First-principles data

## GaN (wurtzite), Mg content 16.7% and Zr content 16.7% of cation sites, (0001) film, 0% biaxial strain, one Ga<sub>32</sub>Mg<sub>8</sub>Zr<sub>8</sub>N<sub>48</sub> SQS, lowest-barrier unconstrained switching path found, 48 f.u.
r²SCAN+rVV10 results
remark: not checked against measurements
polarization reversal barrier: 90.4 meV per formula unit

## polar orthorhombic Hf<sub>0.5</sub>Zr<sub>0.5</sub>O<sub>2</sub> (space group 29) with cation-site Ca at 6.25% and compensating O vacancies on 3.12% of the O sublattice, (111)-oriented film at +2% epitaxial strain, biaxial, one Hf<sub>15</sub>Zr<sub>15</sub>Ca<sub>2</sub>O<sub>62</sub> special quasirandom structure, uniform switching in which polar layers become spacers and vice versa
r²SCAN results
remark: not checked against measurements
polarization reversal barrier: 32.6 meV per formula unit
energy difference between the reversed and initial states at fixed dopant positions: 25.6 meV per formula unit
spontaneous polarization P<sub>s</sub> (half the switched charge along c): 36.4 μC cm⁻²

## orthorhombic Pca2₁ Hf<sub>0.5</sub>Zr<sub>0.5</sub>O<sub>2</sub>, (011) epitaxial film, biaxial strain of -2%, alloy modelled by one Hf<sub>16</sub>Zr<sub>16</sub>O<sub>64</sub> SQS, spatially uniform switching via a tetragonal structure
LDA results
remark: not checked against measurements
polarization reversal barrier: 51.1 meV per formula unit
spontaneous polarization P<sub>s</sub> (half the switched charge along c): 60.1 μC cm⁻²

## polar orthorhombic ZrO<sub>2</sub> (space group Pca2_1) with 12.5% of the cations replaced by Sc and 6.25% by Mo, cell relaxed to zero stress, single Zr<sub>26</sub>Sc<sub>4</sub>Mo<sub>2</sub>O<sub>64</sub> SQS, all units switched together via the tetragonal structure
r²SCAN results
remark: not checked against measurements
polarization reversal barrier: 17.6 meV per formula unit
energy difference between the reversed and initial states at fixed dopant positions: 1.5 meV per formula unit
spontaneous polarization P<sub>s</sub> (half the switched charge along c): 43.9 μC cm⁻²